DFT results

HSE06 with spin–orbit coupling gives hole carriers in stannite-type CuZn₂GaSe₄ a thermoelectric power (TEP) at 300 K with doping of 1e+18 per cubic centimetre of 483 μV K⁻¹, a thermoelectric power (TEP) at 300 K with doping of 1e+19 per cubic centimetre of 294 μV K⁻¹, a thermoelectric power (TEP) at 300 K with doping of 1e+20 per cubic centimetre of 139 μV K⁻¹ and a thermoelectric power (TEP) at 300 K with doping of 1e+21 per cubic centimetre of 55 μV K⁻¹.